HISS predicts that O substituting for F (site 6 of 6) in a sheet of CuV2F12 (8.33% O) (remark: doubtful) has an EA of 7.45 eV.

rVV10 gives a sheet of HfP₂O₆F₂ (space group P3̄m1) (thickness 1 layer) an EA of 3.28 eV.

DFT-LDA gives a (010) slab of wurtzite-derived zinc titanium nitride (16.2 Å thick) an EA of 2.95 eV.

HSE06 hybrid DFT gives a sheet of MgVI4 an EA of 2.86 eV.

HSE06 hybrid DFT predicts that a (010) slab of HgPdTl₂Cl₆ (space group C2/m) (10.2 Å thick) has an EA of 4.28 eV.

r²SCAN+D3(BJ)-ATM predicts that the (10-10) surface of Be3N2 (space group P63/mmc) (4.9 Å film) has an EA of 1.94 eV.

r2SCAN meta-GGA predicts that a (010) slab of Ga₄N₂PAs (space group Cm) (7.1 Å thick) has an EA of 4.22 eV.

DFT (PBEsol) predicts that the (110) surface of GeSiC (space group I41md) (4.7 Å film) has an EA of 3.23 eV.